First-principles data

HfZrS<sub>2</sub>TeSe, 2D sheet | DFT-PBEsol | work function 5.28 eV
wurtzite zinc(II) sulfide, neutral oxygen interstitial, zinc-rich, 36 atoms/cell | DFT-PBEsol | formation energy 0.16 eV
Sc<sub>5</sub>Al<sub>2</sub>N<sub>7</sub> (C2/m), neutral antisite aluminum on the scandium sublattice (site 3 of 3), 42 atoms per supercell, pure elements as reference | vdW-DF-cx (remark: doubtful: it includes the strain energy of another functional's geometry) | formation energy 1.99 eV
beta-molybdenum(IV) telluride | LDA (VWN) | density of states within about 0.4 eV of the Fermi level 0.376 states/eV per atom